Simulation summary

HSE06 gives an O vacancy with added SH near the interface of amorphous Al2O3 on amorphous InGaZnO4 (0.2 Å into the amorphous InGaZnO4 from interface 1) (remark: one site in one model; a metastable level; the glass itself may hold the carrier; the passivant doesn't stay bonded at the defect; this method missed its lab check) an Et − Ev (+3/+2), a-InGaZnO4 of 2.61 eV. ωB97M-V//ωB97X-D3(BJ) predicts that the gas-phase dissociative electron attachment e⁻ + SiCl2(OtBu) → SiCl2 + OtBu⁻ (remark: not checked against measurements) has a thermochemical onset at 0 K of 1.18 eV. PBE0-D3(BJ) predicts that gaseous RuF4 has a triplet energy relative to the quintet of 62.2 kJ/mol and an energy of the singlet relative to the quintet of 74.9 kJ/mol. r²SCAN gives an unsupported (100) film with a thickness of 0.43 nm, made of NiAl (space group Pm-3m, cubic) (3 atomic planes, both outermost planes Al, [010] transport at 300 K) (remark: not checked against measurements) a ballistic conductance per unit width for a Fermi level shift of -0.2 eV of 7.36 G₀/nm, a ballistic conductance per unit width for a Fermi level shift of -0.1 eV of 8.05 G₀/nm, a ballistic conductance per unit width for a Fermi level shift of +0.1 eV of 8.65 G₀/nm and a ballistic conductance per unit width for a Fermi level shift of +0.2 eV of 8.84 G₀/nm. HSE06-D3(BJ)//r2SCAN+rVV10 gives the etch step H(g) → H (on its neighbour Si), with none of the surface's bonds parted (the first reaction of H• near the Si-Si back bond of (*Si)3SiCl) on (111) surface of silicon with one Cl atop every top-layer Si atom (1.15 nm² slab cell) (remark: this method missed its lab check on barriers; another bond may react more easily; semilocal DFT tends to lower or remove radicals' barriers; the saddle may be that of another motion) a ΔE‡ relative to the adsorbed state of 0.24 eV, an energy of the TS referenced to the separated reactants of 0.23 eV, an activation barrier in the reverse direction of 0.50 eV and an overall barrier (largest rise from any state to a later one) of 0.24 eV. PBEsol gives wurtzite-structure Al0.75Sc0.25N with 16.7% of its cation sites occupied by Ga (film orientation (0001), -2% biaxial strain, Al28Sc12Ga8N48 simulation cell, one quasi-random structure) (remark: not checked against measurements) a longitudinal wave velocity along the c axis at constant electric displacement of 8.93 km s⁻¹. LAK on r2SCAN geometries predicts that an O atom (bonded to 1 In and 2 Ga at 1.85 to 2.17 Å) in amorphous InGaZnO_x (In/Ga/Zn molar ratio 5/1/6) (quenched structure 2, no defects) (remark: such values missed their lab check; a learned potential made the glass) has a C_Q (e²qQ/h) of ¹⁷O of 3.31 MHz. PBE0-D3(BJ)//ωB97X-D3(BJ) gives the gas-phase dissociation NEt → H2CN + CH3 (parent molecule: ethylnitrene) (remark: not checked against measurements) a D_0 of 1.08 eV. ωB97M-V//ωB97X-D3(BJ) predicts that the gas-phase ion-pair formation e⁻ + Mo(CO)2(NO) → Mo(CO)(NO)⁻ + CO⁺ + e⁻ (remark: not checked against measurements; unsure, as CCSD(T) disagrees; spin-contaminated) has a thermochemical onset at 0 K of 14.53 eV. PBEsol gives the Ru(0001)/β-Si3N4(0001) CSL heterointerface containing P (area per solute 1.58 nm², supercell with 25:3 surface cells, rotation angle 30°, in-plane strains in Si3N4 of 2.6% and 2.6%) (remark: not checked against measurements; an idealized interface, with no sites tried inside the Si3N4) a minimum segregation energy over all sites, relative to a substitutional site in bulk Ru (negative if bound) of -1.91 eV. RPBE//rev-vdW-DF2 gives CH3F adsorbed on the Al/Co termination of CoAl(110) (remark: the same calculation in rev-vdW-DF2 missed its lab check) a surface binding energy of the adsorbate, Eb (negative if bound) of 0.10 eV and a formation energy relative to CH4(g), HF(g) and H2(g) of 1.30 eV. RPBE//rev-vdW-DF2 gives IrF3 adsorbed on the Ir(111) surface (remark: the same calculation in rev-vdW-DF2 missed its lab check on binding energies) a harmonic Gibbs free energy of adsorption at 10 Pa and 200 °C of -1.54 eV, a harmonic Gibbs free energy of adsorption at 10 Pa and 300 °C of -1.25 eV and a harmonic Gibbs free energy of adsorption at 10 Pa and 400 °C of -0.96 eV. r2SCAN+rVV10 predicts that the reaction O-H* + SiMe3(NMe2) → O-SiMe3* + HNMe2 (first ligand exchange) on m-HfO2(-111) surface with mixed hydroxylation, 2.3 bridging and 2.3 terminal OH per nm² (in-plane supercell area 1.31 nm²) (remark: other bonds change too) has a Si-O internuclear distance across the new bond in the optimized product structure of 1.66 Å. HSE06 on r2SCAN geometries predicts that a Ga atom (neighbours O at 1.86, 1.87 and 1.91 Å; H at 2.18 Å; nearest metal Ga at 3.07 Å; 1.7 Å from the defect) with the most spin in its sphere at an O vacancy holding one H (charge 0; as H on metal; the missing O was bonded to 3 Ga; nearest metals Ga at 1.7 Å, Ga at 1.8 Å, Ga at 2.0 Å, Ga at 3.2 Å and Ga at 3.5 Å) in non-crystalline Ga-Zn oxide of metal composition Ga:Zn = 5:1 (remark: not checked against measurements; a learned potential made the glass; this method's Ga and In couplings were 30 to 70% too small in two measured radicals; the isotropic part lacks core polarization; this form is never the stable one in HSE06) has a Ga-69 isotropic HFCC of 2399 MHz, a ⁶⁹Ga principal HFCC (smallest in magnitude) of 2341 MHz, a principal ⁶⁹Ga HFCC (middle in magnitude) of 2341 MHz and a principal ⁶⁹Ga hyperfine coupling constant of largest magnitude of 2516 MHz. r²SCAN predicts that Al substituting for Co at the coincidence interface of Si-terminated CoSi2(111) with β-Si3N4(0001) (substitutional at the Co site under greatest compression, 0.49 nm² per solute, 4:1 supercell matching, rotation 0°, in-plane strain in Si3N4 of -1.2% and -1.2%) (remark: not checked against measurements; an idealized interface, with no sites tried inside the Si3N4) has a bulk-to-segregation-site energy difference for the solute, substitutional in bulk CoSi2 as reference (negative = exothermic segregation) of 0.13 eV. HSE06+rVV10 on r2SCAN+rVV10 geometries predicts that one Fe atom on a free-standing trigonal-prismatic (1H) WS2 monolayer with two adjacent S top-bottom pairs missing (remark: not checked against measurements; assumes that the spin changes freely) has an Eb for penetration through the sheet, from the landing site of 2.91 eV.